DFT results

| formula | case | theory | remark | log10 of the forward rate constant in s⁻¹ (200 °C) | log10 of the forward rate constant in s⁻¹ (300 °C) | log10 of the forward rate constant in s⁻¹ (400 °C) |
|---|---|---|---|---|---|---|
| dissociation of adsorbed CH3CH2I into CH2CH2I* and H* on Ru(0001) carrying 0.6 p-cymene per nm² | 1.59 nm² cell, cymene: p-cymene | harmonic transition-state theory on rev-vdW-DF2 | this method missed its lab check on clean surfaces' barriers; the saddle is mainly another motion than the bond's breaking; may be too fast, as any rise to the separated fragments isn't counted; a reactant or product has no intact minimum; further bonds break past the saddle | 11.8 | 12.0 | 12.2 |